Calculated properties

[DFT (r2SCAN)] V2Pd [Cmmm]: formation energy = -0.06 eV atom⁻¹
[DFT (r2SCAN)] Nb2TaW6 [C2/m]: formation energy = -0.07 eV atom⁻¹
[rSCAN] BaAlBr6 [Fm-3m] (remark: doubtful: it includes the strain energy of another functional's geometry): formation energy = -1.47 eV atom⁻¹
[DFT (LDA)] PtHg5 [P-62m] (remark: doubtful: it includes the strain energy of another functional's geometry): formation energy = -0.05 eV atom⁻¹
[GAM] MnFe5PtCo [Amm2]: formation energy = -0.11 eV atom⁻¹
[PET-OMat-S (machine-learned potential)] BeTl2SnTe4 [Fmm2]: formation energy = -0.26 eV atom⁻¹
[PET-OMAD-S (machine-learned potential)] ScTi2N3 [P-3m1]: formation energy = -2.03 eV atom⁻¹
[hybrid DFT (HSE06)] CdGeO3 [R-3c] (remark: doubtful: it includes the strain energy of another functional's geometry): formation energy = -1.43 eV atom⁻¹